Simulation summary

We ran PBEsol with spin–orbit coupling + Landauer transport on the C11b-WSi$_2$(110)/B1-TiN(111) (7 atomic planes, N-terminated)/C11b-WSi$_2$(110) stack (bottom-to-top order, 3:7:3 commensurate interface supercell (surface cells per layer), max. strain 1%, layer-to-layer twist of close-packed rows 19°, then 19°) (remark: the same calculation in r2SCAN missed its lab check on sharp joins of pure metals; an idealized interface; sensitive to the cell, as the crystal has few channels) and found that its resistance-area product is 11.8 fΩ m², its electron reflection coefficient R (mean) is 61.2 % and its Landauer conductance divided by cross-sectional area is 0.05171 ×10¹⁵ S/m².

When the L12 Al3Sc(111) / 8.1 N atoms per nm² / L12 Al3Sc(111) junction (listed from the bottom up, close-packed rows parallel, the two leads aligned) is calculated with LAK + Landauer transport (remark: the same calculation in r2SCAN missed its lab check on sharp joins of pure metals; an idealized interface; a lower structure may exist), the resistance-area product is 2.52 fΩ m², the electron reflection coefficient R (mean) is 57.6 % and the Landauer conductance divided by cross-sectional area is 0.2288 ×10¹⁵ S/m².

When the Σ53 (6-41)[11-2] symmetric tilt grain boundary in fcc Al is calculated with r²SCAN + Landauer transport (remark: this method missed its lab check), the resistance-area product is 0.386 fΩ m², the electron reflection coefficient R (mean) is 34.9 % and the Landauer conductance divided by cross-sectional area is 0.9050 ×10¹⁵ S/m².

When fcc Cu(111) leads across roughly 10 Å of liquid-quenched Ti$_3$SiN$_4$ (most stable of 3 small sampled cells, bottom-to-top order, close-packed rows aligned, the two electrodes aligned) is calculated with PBEsol + Landauer transport (remark: the same calculation in r2SCAN missed its lab check on sharp joins of pure metals; a learned potential made the glass), the resistance-area product is 4.77 fΩ m², the electron reflection coefficient R (mean) is 84.2 % and the Landauer conductance divided by cross-sectional area is 0.1764 ×10¹⁵ S/m².

We ran PBEsol + Landauer transport on the Σ99 (557)[1-10] symmetric tilt grain boundary in fcc Cu (remark: the same calculation in r2SCAN missed its lab check; a lower structure may exist; may depend on the cell's size) and found that its resistance-area product is 0.116 fΩ m², its electron reflection coefficient R (mean) is 11.5 % and its Landauer conductance divided by cross-sectional area is 0.9871 ×10¹⁵ S/m².

We ran LAK + Landauer transport on the stack of bcc niobium (110) topped by hcp ruthenium (0001) (lower crystal first, 9:11 ratio of surface cells, max. strain 0.1%, 5° between close-packed directions of adjacent crystals) (remark: the same calculation in r2SCAN missed its lab check; an idealized interface) and found that its resistance-area product is 0.734 fΩ m², its average reflection probability R for electrons incident from the lower Nb side is 58.3 %, its ⟨R⟩ for electrons impinging from the top Ru lead is 54.6 % and its Landauer conductance divided by cross-sectional area is 0.7694 ×10¹⁵ S/m².

We ran r²SCAN + Landauer transport on the hcp Ru(0001) / 4 atomic planes of bcc Ta(110) / hcp Ru(0001) junction (bottom-to-top order, 11:9:11 commensurate interface supercell (surface cells per layer), max. strain 0.1%, layer-to-layer twist of close-packed rows 5°, then 5°) (remark: this method missed its lab check on sharp joins of pure metals; an idealized interface) and found that its resistance-area product is 1.32 fΩ m², its electron reflection coefficient R (mean) is 69.0 % and its Landauer conductance divided by cross-sectional area is 0.5233 ×10¹⁵ S/m².

When the antiphase boundary on (0 0 1) with displacement vector 1/2[1 0 0] in fluorite NiSi2 is calculated with r²SCAN + Landauer transport (remark: this method missed its lab check on pure metals' clean boundaries), the resistance-area product is 0.689 fΩ m², the electron reflection coefficient R (mean) is 26.0 % and the Landauer conductance divided by cross-sectional area is 0.3772 ×10¹⁵ S/m².